DFT results

## Ge2 Hg3 Mg1 Se8 [C2], (001) biaxial strain, ε = +0.8%
HSE results
calculated band gap: 1.3 eV

## Ge2 Te5 Y2 [P-3m1], (0001) biaxial strain, ε = -3%
HSE06@PBE results
calculated band gap: 1.2 eV